crystal & space group & theory & formation energy [eV per atom] \\
\hline
ZnCu8Ca7O16 & #99 & HSE06 & -1.70 \\
SrLi8 & #139 & r2SCAN & 0.04 \\
Eu2PrO3 & #164 & r2SCAN & -3.02 \\
ReNbO6 & #2 & r2SCAN+rVV10 & -2.11 \\
CuTi5Sb3 & #193 & r2SCAN & -0.55 \\
Ag15Pd2Ir15S32 & R-3m & r2SCANh & -0.44 \\
Ca2Ba3Si2N6 & #15 & r2SCAN & -1.23 \\
PtNiW & #15 & r2SCAN & -0.20 \\
Zn3LaAs3 & #8 & r2SCAN & -0.69 \\
MoVO5 & #62 & r2SCANh & -2.28 \\
SnONH & R3m & r2SCAN+rVV10 & -0.81 \\
OsCuO4 & #13 & r2SCAN & -0.96 \\
K5Au3Hf4O12 & C2/m & r2SCAN & -2.43 \\
ordered In0.5Al0.5Te & #122 & r2SCAN+rVV10 & -0.36 \\
AlWFe2 & #225 & PBEsol & -0.24 \\
IrW & #10 & r2SCAN & -0.26 \\